| compound | symmetry | theory | remark | ΔHf [eV/atom] | measured |
|---|---|---|---|---|---|
| LaNi2Sn | R-3m, No. 166 | optB88-vdW | - | -0.50 | - |
| As3BIn4Sb2 | Cm, No. 8 | HSE06 hybrid DFT | - | -0.11 | - |
| FLi3O4Se | P-43m, No. 215 | SevenNet-0 (machine-learned potential) | - | -1.68 | - |
| Ni6SbSn | P-6m2, No. 187 | r²SCAN+rVV10 | doubtful: it includes the strain energy of another functional's geometry | -0.15 | - |
| AuCu4 | I4/mmm | PET-MAD-S 1.6 (machine-learned potential) | - | 0.01 | - |
| SrZnO2 | P3121 | BEEF-vdW | - | -2.16 | - |
| L12 Al3Ti | Pm-3m, No. 221 | SevenNet-0 (machine-learned potential) | - | -0.47 | Al3Ti (I4/mmm): formation enthalpy -34 kcal/mol |
| Pd4Sn | Cmmm, No. 65 | PET-OMat-S (machine-learned potential) | - | -0.29 | - |
| Mg3S2Se2Te2Zn3 | C2, No. 5 | optB88-vdW | doubtful: it includes the strain energy of another functional's geometry | -1.00 | - |
| LaRhF6 | R-3 | rev-vdW-DF2 | doubtful: it relaxed to a cell whose proportions differ from the given one's by over 8% | -2.80 | - |
| AlBi2Tl | I-42d, No. 122 | rev-vdW-DF2 | doubtful: it includes the strain energy of another functional's geometry | 0.16 | - |
| Ti3Se4Te2 | P3m1 | r²SCAN+D3(BJ) | - | -1.15 | - |